Simulation summary

## baddeleyite-type HfO2, Hf-site Sr, total spin moment of 1 μB in the +1 charge state and 0 μB in the 0 charge state, with a metastable structure in the 0 charge state
r2SCAN results
ΔQ (+1/0): 2.75 amu^½ Å
max. atomic displacement, +1/0: 0.30 Å